Computed values

Calculations on Pd_In^{0} (8-fold site) in MgPd4In3 (space group I4/mmm, no. 139) (32-atom host supercell) with MS-B86bl yield a density of states within about 0.4 eV of the Fermi energy of 0.371 states/eV per atom.